Computed values

1. Cu (Fm-3m), Ag_Cu-O_i pair, 108 atoms in the defect-free supercell: r²SCAN pair separation r(Ag–O) for the most stable structure identified 3.01 angstrom
2. NH2/H-terminated Si(100)-(2×1) (one of each per dimer, all NH2 on the same side of the dimer row), band of the Hf-N stretch of NH bonded to Hf and Si (mixed with the skeletal bend at Si bonded to N and three Si; one mode per cell) at the reacting site after the step N-H* + HfCl4 → N-HfCl3* + HCl, cell area 1.2 nm²: GGA-PBEsol (remark: the product may have lower forms) vibrational frequency in the harmonic approximation 582 cm-1
3. Ta (Im-3m), under (110)[1-10] shear, all other stress components relaxed: GGA-PBEsol τ_true(γ = 1.4%) 0.80 GPa, τ_true(γ = 3.5%) 2.03 GPa, τ_true(γ = 7%) 3.89 GPa, τ_true(γ = 10.5%) 4.96 GPa, τ_true(γ = 11.4%) 4.99 GPa, τ_true(γ = 12.2%) 5.09 GPa
4. reaction Ni(Me-amd)2* + H* → Ni(Me-amd)* + HMe-amd* on Al/Ni-terminated NiAl(110), HMe-amd: N,N'-dimethylacetamidine, Me-amd: N,N'-dimethylacetamidinate: r2SCAN+rVV10//rev-vdW-DF2 (remark: the same calculation in rev-vdW-DF2 missed its lab check; the saddle is only one stage's, and another may be higher; DFT didn't follow the whole path) activation energy relative to the separately adsorbed reactants 1.25 eV
5. reaction Ru(C6H6)(tmm)* → Ru(CH2C(CH)CH2)(C6H6)* + H* on Ru(0001), tmm: trimethylenemethane: rev-vdW-DF2 (remark: this method missed its lab check) forward activation barrier from the adsorbed reactant 0.62 eV, transition-state energy relative to the gas-phase reactant -1.12 eV
6. Mo (Im-3m), unsupported 0.63-nm-thick nanosheet with (100) faces, made, 4 atomic planes, ordered array of 10.1 F adatoms per nm² on the upper surface, at 300 K, current flow in the [011] direction: r²SCAN (remark: not checked against measurements) width-normalised Sharvin conductance G_Sh/W 6.25 G₀/nm, Sharvin conductance per unit area 0.767 ×10¹⁵ S/m², ballistic conductance per unit area relative to bulk 0.667, (σ/τ)/(σ/τ)_bulk at equal constant τ 0.398
7. bare (-111) surface of monoclinic HfO2, Si atom (in SiH3; bonded to 3 H, and to O of the surface) of reacted Si2H6 (split into SiH3 (on O) and SiH3 (on Hf)), adsorbed at an areal density of 0.76/nm²: HSE06 ΔSCF on r2SCAN+rVV10 geometries (remark: not checked against measurements; other products may be lower) Si 2p3/2 binding energy minus that of Si bonded to 3 H and Si in gaseous Si2H6 0.41 eV
8. anatase TiO2:Ca (1 Ca replacing Ti, 1 O vacancy, 12-formula-unit cell), lowest-energy arrangement identified, zero stress, space group Cm (No. 8): r2SCAN+rVV10 (remark: not checked against measurements) avg. bond distance for Ti 1.929 angstrom, shortest Ti–X bond (X = any bonded atom) 1.792 angstrom, ECN of Ti 5.6, max. Ti displacement from ideal site 0.25 angstrom, avg. bond distance for Ca 2.252 angstrom, shortest Ca–X bond (X = any bonded atom) 2.141 angstrom